Calculated properties

With r²SCAN, we obtain for NaCdTa₂S₄ (sodium cadmium tantalum sulfide) [#166] a magnetic moment of 0.00 Bohr magnetons per atom.